a-InGaO (In:Ga = 1:5), In atom (neighbours O at 2.08, 2.10, 2.10, 2.17 and 2.38 Å; nearest metal Ga at 3.05 Å; 4.98 Å from the defect) at an O vacancy holding one H (charge 0; as H on metal; the missing O was bonded to 1 In and 2 Ga; nearest metals Ga at 1.8 Å, Ga at 2.2 Å, In at 2.2 Å, Ga at 2.9 Å and Ga at 3.3 Å); DFT-r2SCAN (remark: not checked against measurements; a learned potential made the glass; it may ionize in a larger cell; this method's Ga and In couplings were 30 to 70% too small in two measured radicals; the isotropic part lacks core polarization; this form is never the stable one in HSE06); isotropic ¹¹⁵In hyperfine coupling 212 MHz; principal ¹¹⁵In hyperfine value (smallest in size) 208 MHz; principal ¹¹⁵In hyperfine value (middle in size) 209 MHz; principal ¹¹⁵In hyperfine value (largest in size) 218 MHz
amorphous Ga-Zn oxide (Ga:Zn = 5:1), Ga atom (bonded to 4 O; 3.24 Å from the defect) at interstitial H (charge -1; as a hydroxyl; nearest metals Ga at 2.3 Å, Ga at 2.6 Å, Ga at 2.7 Å, Zn at 3.0 Å and Ga at 3.2 Å); DFT-r2SCAN (remark: not checked against measurements; a learned potential made the glass; metals trap two of the electrons; includes a lasting rearrangement of the glass; without the cell's charged background, about 0.2 eV higher per unit of positive charge; with the core hole its sign may differ); initial-state Ga 1s binding-energy shift (relative to its element's mean in the defect-free film) 0.51 eV; initial-state Ga 1s binding-energy shift (relative to the same atom without the defect) -0.01 eV
Sc-substituted polar orthorhombic HfO₂ with Sc on 12.5% of cation sites and 3.12% of the O sites vacant to compensate it, coherent with the (111) plane of the polar phase at +2% biaxial strain, in its own most stable orientation, one SQS supercell (Hf₂₈Sc₄O₆₂); r2SCAN+rVV10 (remark: not checked against measurements); energy relative to the polar Pca21 film 0.0 meV per formula unit
hydroxylated monoclinic ZrO2(001), with 7.5 bridging OH per nm², band of the antisymmetric deformation of CH3 bonded to Si (6 modes per cell) at the reacting site after the step O-H* + SiMe3(NMe2) → O-SiMe3* + HNMe2, 1.1 nm² cell; DFT-PBEsol (remark: not checked against measurements; the product may have lower forms; rough, from few k-points); infrared intensity (per cell, summed over both in-plane directions) 7.8 km/mol
Pt(111)-(2×2) with 0.25 ML of O in fcc sites, C atom (in C10H9Ru; bonded to 2 C and Ru, and to Pt of the surface) of the adsorbed product of the step RuCp2 → C10H9Ru* + H* (RuCp2 dissociates at a C-H bond of a ring), adsorbed at an areal density of 0.94/nm²; r2SCAN+rVV10 (remark: the program warned about the relaxation's electronic state; the product may have lower forms); bond length C-C 1.44 Å; bond length C-Ru 2.33 Å; bond length C-Pt (to the surface) 1.95 Å; height above the adsorbate-free surface's top heavy atom 0.9 Å
zinc-blende ZnS (F4̄3m, cubic), interstitial H, charge state -1; DFT-r2SCAN (remark: such values missed their lab check, which had only other elements); initial-state Zn 2p binding-energy shift from the perfect crystal (mean over 2 atoms 1.8 Å from the defect's centre) -0.87 eV; initial-state Zn 2p binding-energy shift from the perfect crystal (mean over 2 atoms 2.3 Å from the defect's centre) -0.59 eV; initial-state S 2p binding-energy shift from the perfect crystal (one atom 2.8 Å from the defect's centre, the 3rd highest in value of 3 sorts there) -0.76 eV; initial-state S 2p binding-energy shift from the perfect crystal (mean over 4 atoms 2.8 Å from the defect's centre, the 2nd highest in value of 3 sorts there) -0.55 eV; initial-state S 2p binding-energy shift from the perfect crystal (one atom 2.8 Å from the defect's centre, the highest in value of 3 sorts there) -0.41 eV; initial-state Zn 2p binding-energy shift from the perfect crystal (mean over 3 atoms 4.5 Å from the defect's centre) -0.36 eV
AbC AcB-stacked HfSSe on ZrS₂, with HfSSe ordered Se-Hf-S from the bottom, stacking written from the bottom layer up, anion sites capitalized, lattice mismatch fully accommodated by strain; HSE06-D3(BJ) on r2SCAN+rVV10 geometries (remark: not checked against measurements); electrostatic potential step (vacuum above minus below) 88.8 mV
alpha-quartz silicon(IV) oxide, complex formed by a vacancy on the O sublattice and a vacancy on the O sublattice, μ_tot(q = +3) = 1 μB, μ_tot(q = +2) = 0 μB, q = +2 in a metastable atomic configuration; DD-r2SCAN (remark: one charge is never the lowest (negative U); an unsure charge correction; one vibration describes it poorly; such barriers missed their lab check, and real ones can be far lower); Marcus capture barrier (electron capture at charge +3) 1.87 eV; classical capture barrier from the configuration-coordinate curves (hole capture at charge +2) 1.18 eV; Marcus capture barrier (hole capture at charge +2) 0.21 eV
zinc-blende GaAs (F-43m), Na on Ga's site, charge -1, spin 1/2, about C3v symmetry, nucleus: As with 3 Ga at 2.44 Å and 1 Na at 2.68 Å, with the most spin; r2SCAN on HSE06 geometries (remark: rough, as it's sensitive to the k-mesh); quadrupole coupling eQVzz/h of ⁷⁵As 42.4 MHz
ordered Hf₀.₅Zr₀.₅O₂ (Pc, monoclinic), complex formed by F on the O site and Al on the Zr site, polar orthorhombic phase, Hf and Zr in alternate (001) planes, charge +1, spin 1/2, on the O site with 2 Hf and 1 Zr at a mean 2.11 Å, about C1 symmetry, nucleus: Hf with 7 O at 2.02 to 2.30 Å, 2.3 Å from the atom with the most spin; DFT-HSE06 (remark: a lower, rearranged state exists); net spin on the atom (in its Voronoi cell) -0.007 electrons; net d spin on the atom (in its PAW sphere) -0.006 electrons
amorphous In-Ga-Zn oxide (In:Ga:Zn = 3:2:1), O atom (neighbours Ga at 1.81 Å (which has 4 O), In at 2.14 Å (6 O), In at 2.21 Å (5 O); 3.12 Å from the defect) at an O vacancy (charge 0; the missing O was bonded to 1 In, 1 Ga and 2 Zn; nearest metals Ga at 1.7 Å, Zn at 2.0 Å, In at 2.4 Å, Zn at 2.5 Å and Ga at 3.2 Å); DFT-r2SCAN (remark: such values missed their lab check; a learned potential made the glass); quadrupole coupling C_Q of ¹⁷O 5.31 MHz; field-gradient asymmetry η 0.82
otherwise H-saturated Si(110) surface, band of the Si-H stretch of SiH2 bonded to C and Ge (2 modes per cell) at the reacting site after the step SiH3CH3(g) → SiH2CH3* + H* (at two bonded surface atoms (bare Ge and bare Ge)), in-plane cell area of 1.3 nm²; rev-vdW-DF2 (remark: the product may have lower forms); harmonic wavenumber (intensity-weighted mean) 2141 cm-1